r2SCAN predicts that the O_{N} defect in sinoite (disilicon dinitride oxide) (charge +1, atom: O with 3 Si at 1.77 to 1.80 Å, part of the defect) has an O Bader charge q (ground state) of -1.67 e and a defect-induced change in the Bader charge on oxygen of -0.03 e.
PBEsol + Boltzmann transport predicts that Ni3Mg2Si Laves phase (remark: the same calculation in r2SCAN missed its lab check) has a ρ_a(295 K), phonon-limited of 24.7 micro-ohm cm, a c-axis phonon-limited resistivity at 295 K of 6.95 micro-ohm cm and a ρ_ph,avg at 295 K (average over directions) of 13.3 micro-ohm cm.
r²SCAN-D4//ωB97X-D3(BJ) predicts that the gas-phase dissociative electron attachment e⁻ + SiMeBr → SiMe⁻ + Br (remark: not checked against measurements) has a minimum energy thermochemically required for the reaction at 0 K of 2.86 eV.
HISS predicts that an O vacancy near the interface of SiO2 on the polar faces of 4H-SiC (3.1 Å into the amorphous SiO2 from interface 1, the Si face, (0001), of 4H-SiC against SiO2, at a site bonded to 2 Si) (remark: one site in one model; the same calculation in HSE06 missed its lab check) has a +2/0 CTL referenced to the 4H-SiC VBM of 1.00 eV.
DD-PBE0 on r²SCAN+rVV10 geometries predicts that perovskite SrTiO3 with 2 substitutional Al_Ti and 1 V_O in 4 formula units (lowest arrangement found, stress-free, space group P4/mmm) (remark: not checked against measurements) has a calculated energy band gap of 4.07 eV.
DD-PBE0 on HSE06 geometries gives V_{O}-V_{Zr} in m-zirconium dioxide (charge -3, spin 1/2, on the O site with 3 Zr at a mean 2.09 Å, about C1 symmetry, nucleus: O with 4 Zr at 2.13 to 2.31 Å, 5.55 Å from the atom with the most spin) an isotropic part of the ¹⁷O hyperfine tensor of -4.81 MHz, an anisotropic ¹⁷O hyperfine coupling constant b (A∥ = a + 2b) of -0.91 MHz, a ¹⁷O nuclear quadrupole coupling e²Qq/h of -0.85 MHz and a spin density integrated over the atom's Voronoi cell of 0.007 electrons.
PBEsol + defect scattering theory gives Cl on Al's site in Al3Hf (space group I4/mmm) (the 4d Al site, D022 structure) (remark: not checked against measurements) an orientationally averaged specific residual resistivity (dilute limit) of 16.3 μΩ cm per at.%.
rev-vdW-DF2 predicts that the OCHC(O)O adsorbate on Cu(111) (remark: this method missed its lab check) has a formation energy referenced to gas-phase H2O, CH4 and H2 of 3.94 eV.
r²SCAN+rVV10 predicts that polar orthorhombic (space group No. 29) ZrO2 co-substituted with La (6.25% of cation sites) and Al (6.25% of cation sites) plus compensating O-site vacancies (3.12% of O sites) (stress-free, one quasi-random Zr28La2Al2O62 cell, uniform polarization reversal with the polar and spacer layers swapping roles) (remark: the polar phase is strongly distorted; includes an atom's hop to another site) has a transition-state cell volume normalized per cation site of 34.29 Å3 and a calculated energy band gap (at the transition state) of 4.05 eV.
optB88-vdW//rev-vdW-DF2 gives CH2CHCH2(a) → CH2CHCH(a) + H(a) on the Rh(211) facet (remark: not checked against measurements) a surface reaction energy ΔE, each adsorbate in its own cell of 0.36 eV.
r²SCAN+rVV10//rev-vdW-DF2 gives the reaction cyclo[C(CH2CH3)(O)CCHCHCHCH]* → cyclo[C(CH2CH3)(O)CCCHCHCH]* + H* on Mo(321) (remark: the same calculation in rev-vdW-DF2 missed its lab check) an E_a from the adsorbed reactant of 0.78 eV.
r2SCAN predicts that a Ga atom (neighbours O at 1.85, 1.88, 1.92, 1.98 and 2.04 Å; nearest metal Zn at 2.78 Å; 4.06 Å from the defect) at an O vacancy (charge +1; the missing O was bonded to 2 Ga and 1 Zn; nearest metals Ga at 1.7 Å, Ga at 1.8 Å, Zn at 2.6 Å, Zn at 3.2 Å and Ga at 3.3 Å) in In-Ga-Zn oxide (amorphous, 1:3:6 metal atomic ratio) (remark: not checked against measurements; a learned potential made the glass; this method's Ga and In couplings were 30 to 70% too small in two measured radicals; the isotropic part lacks core polarization; this form is never the stable one in HSE06) has an isotropic average Tr(A)/3 of the ⁶⁹Ga hyperfine tensor of -18.2 MHz, a ⁶⁹Ga hyperfine tensor eigenvalue closest to zero of -17.7 MHz, an intermediate-magnitude principal value of the ⁶⁹Ga hyperfine tensor of -18.2 MHz and a ⁶⁹Ga hyperfine principal value (largest in magnitude) of -18.6 MHz.
HSE06 on r²SCAN geometries predicts that an O atom (of a hydroxyl; neighbours Zn at 1.98 Å (which has 5 O), Zn at 2.11 Å (4 O), In at 2.28 Å (5 O); H at 0.994 Å; 0.99 Å from the defect) at an O vacancy holding two H (charge +2; as one H on metal and a hydroxyl; the missing O was bonded to 2 In, 1 Ga and 1 Zn; nearest metals In at 2.1 Å, Zn at 2.2 Å, In at 2.2 Å, Ga at 2.4 Å and Ga at 3.7 Å) in amorphous In-Ga-Zn oxide (In:Ga:Zn = 10:1:1) (remark: such values missed their lab check; a learned potential made the glass) has a ¹⁷O quadrupolar coupling constant C_Q of -5.07 MHz and an EFG asymmetry parameter η of 0.79.
r²SCAN+rVV10//rev-vdW-DF2 gives the reaction cyclo[C(C(C)(CH3))CCC(CH)CHCH]* → cyclo[C(C(C)(CH3))CCC(C)CHCH]* + H* on Ru(0001) (remark: not checked against measurements) a surface reaction energy ΔE, each adsorbate in its own cell of -0.11 eV.
ωB97X-D3(BJ) predicts that the gas-phase reaction HfCpCl3 + cyclo[OSiH2OSiH2OSiH2] → Hf(OSiH2OSiH2OSiH2Cl)CpCl2 (second reactant: a molecular model of a siloxane ring of three Si; surface modeled: silica) has a r_Hf–Cl (broken bond, product geometry) of 3.95 angstrom, a MBO of the broken Hf–Cl bond in the product of 0.06, a Hf–O internuclear separation for the product's new bond of 1.93 angstrom, a MBO(Hf–O) for the new bond in the product of 1.02, a Si–Cl internuclear separation for the product's new bond of 2.07 angstrom and a MBO(Si–Cl) for the new bond in the product of 1.06.
rev-vdW-DF2 gives the dissociation of Al(Me-amd)Cl2* to Al(Me-amd)Cl* and Cl* on Al/Rh-terminated RhAl(110) (Me-amd: N,N'-dimethylacetamidinate) a d_TS(Al-Cl), breaking bond of 2.97 angstrom, a magnitude of the TS imaginary frequency with the slab atoms held fixed of 42 cm⁻¹, a net QTAIM charge on the adsorbate in the transition state of -0.27 e and an E_ZPE(TS) − E_ZPE(IS) of -0.02 eV.
transition-state theory with Eckart tunneling on ωB97M-V//ωB97X-D3(BJ) gives the reaction of BBr3 with CH3OH to form BBr2OCH3 and HBr in the gas phase (remark: this method missed its lab check on rates) a log10 per-collision reaction probability (HPL, 100 °C) of -5.9, a log10 per-collision reaction probability (HPL, 200 °C) of -5.7, a log10 per-collision reaction probability (HPL, 300 °C) of -5.6 and a log10 per-collision reaction probability (HPL, 400 °C) of -5.4.
HSE06 on r²SCAN+rVV10 geometries predicts that Ba-doped antipolar orthorhombic Pbca Hf0.5Zr0.5O2 with 3.12% Ba on the cation sites and 1.56% charge-compensating O vacancies on the O sites (stress-free, one quasi-random Zr16Hf15BaO63 cell) (remark: not checked against measurements) has an energy above the polar orthorhombic phase (Pca2_1) of -12.3 meV per formula unit.
ωB97X-D3(BJ) gives gaseous Al(NMe2)⁺ (doublet, cation of: (dimethylamido)aluminium) an E_ZPE of 2.163 eV.
r²SCAN on r²SCAN+rVV10 geometries gives the reaction Hf-N + H2O → Hf-OH + H-N of one molecule with one Hf-N bond in Hf2Si2O5N2 (amorphous) (at one 2.17 Å bond picked as typical, with the attacked Hf bonded to 3 N and 5 O, and the leaving N to 1 Si and 3 Hf at angles of 90°, 109° and 125° to the bond) (remark: the same calculation in r2SCAN+rVV10 missed its lab check on reaction energies; a learned potential made the glass; other bonds change too; the search is unsure in glasses with a metal; the attacked bond doesn't fully break) a Δ_rE relative to the infinitely separated molecule and glass, negative if exoergic of 0.55 eV.
r²SCAN + a Boltzmann size-effect model predicts that Ni2ZrSi2 (space group I4/mmm) ((111) top surface, current along [1-10], single crystal with fully diffuse surfaces) (remark: not checked against measurements; its bulk resistivity comes from a calculation that missed its lab check) has a line resistivity at 295 K (5 nm CD, aspect ratio 1) of 35.2 micro-ohm cm, a line resistivity at 295 K (10 nm CD, aspect ratio 1) of 26.1 micro-ohm cm and a line resistivity at 295 K (20 nm CD, aspect ratio 1) of 21.0 micro-ohm cm.
B2GP-PLYP-D3(BJ)//ωB97X-D3(BJ) predicts that the gas-phase dissociative electron attachment e⁻ + MeC≡CMe → CH3CC⁻ + CH3 (parent molecule: 2-butyne) (remark: not checked against measurements) has a minimum energy thermochemically required for the reaction at 0 K of 2.65 eV.
r2SCAN predicts that an O atom (bonded to 3 Ga and 1 Zn at 1.84 to 2.29 Å) in In-Ga-Zn oxide (amorphous, 1:4:1 metal atomic ratio) (defect-free, quenched sample 2) (remark: such values missed their lab check; a learned potential made the glass; the sign means little, as η is near 1) has a ¹⁷O quadrupolar coupling constant C_Q of 2.82 MHz and an EFG asymmetry parameter η of 0.92.
scalar-relativistic LDA predicts that a two-atom system of uncharged Na and In in free space (lowest electronic state found, relative to the separate atoms) (remark: not checked against measurements) has an interatomic potential energy U(r) at r = 1.8 Å of 3.951 eV, an interatomic potential energy U(r) at r = 2 Å of 1.716 eV, an interatomic potential energy U(r) at r = 2.2 Å of 0.480 eV, an interatomic potential energy U(r) at r = 2.4 Å of -0.194 eV and an interatomic potential energy U(r) at r = 2.6 Å of -0.684 eV.
r2SCAN predicts that lanthana (La2O3) (space group P-3m1) (A-type structure, in tension along [10-10], other stresses relaxed) has a d_min(La–O) at peak stress (neighbor pairs of the unstrained lattice) of 2.32 angstrom and a max. La-O interatomic distance at max. stress (zero-strain neighbor list) of 3.69 angstrom.
PBE0-D3(BJ)//ωB97X-D3(BJ) gives the gas-phase dissociative electron attachment e⁻ + Ir(C5Me5)(C2H4) → Ir(C5Me5)⁻ + C2H4 (remark: not checked against measurements) a minimum energy thermochemically required for the reaction at 0 K of 2.23 eV.
ωB97M-V//ωB97X-D3(BJ) gives the gas-phase dissociative electron attachment e⁻ + ZnH(OMe) → Zn(OMe)⁻ + H (remark: not checked against measurements) a minimum energy thermochemically required for the reaction at 0 K of 1.79 eV.
r²SCAN with a full core hole predicts that an O atom (neighbours Ga at 1.82 Å (which has 4 O), In at 2.14 Å (5 O), In at 2.20 Å (6 O)) in non-crystalline InGaZnO4 formed by cooling at 270 kelvin per picosecond (defect-free, quenched sample 4, 1 eV broadening, energy scale calibrated to ZnO's measured peak) (remark: not checked against measurements; a learned potential made the glass) has a peak absorption cross section at the oxygen K edge (1st peak out of 4) of 0.88 Mb, a σ_abs at O K-edge peak 2 of 4 of 0.70 Mb, an O K-edge NEXAFS cross section at the 3rd of 4 maxima of 0.86 Mb and an O K-edge NEXAFS peak height (absolute cross section, 4th of 4 peaks) of 0.41 Mb.
r2SCAN gives the P_{O} defect in α-quartz silica (charge 0, C1 symmetry, atom: the defect's P, with 2 Si as neighbours) a ∠(Si–P–Si) of 108 degrees.
ωB97M-V/SMD//B3LYP-D4 with no outer waters gives [NbO(O2)(OH)2(H2O)2]⁻ in aqueous solution (distorted pentagonal bipyramidal, singlet, ligand bound by 2 O; ligand, in any protonation state: peroxide) a highest occupied molecular orbital (HOMO) energy of -8.924 eV, a LUMO level (possibly a diffuse orbital) of 0.779 eV, an implicit solvation energy of -394.3 kJ/mol and an electric dipole moment μ (centre-of-mass origin) of 13.94 D.
r2SCAN gives a Zn atom (bonded to 4 O; 3.92 Å from the defect) at interstitial H (charge -1; as H on metal; nearest metals In at 1.8 Å, In at 2.0 Å, Ga at 2.1 Å, In at 2.6 Å and In at 3.5 Å) in In-Ga-Zn oxide (amorphous, 4:2:3 metal atomic ratio) (remark: such values missed their lab check; a learned potential made the glass; usually not the lowest form at this charge) a ⁶⁷Zn quadrupolar coupling constant C_Q of -17.7 MHz and an EFG asymmetry parameter η of 0.17.
r²SCAN with HSE06 band edges predicts that interstitial Cl in rhombohedral BaTiO3 (space group R3m) (remark: a lower state may be missing; the guest may have taken a host atom's site; the host's gap is unsure; the carriers probably lie mostly on the host's atoms) has an ε(−1/+1) − E_v of 2.70 eV and an E_c − ε(−1/+1) of 1.26 eV.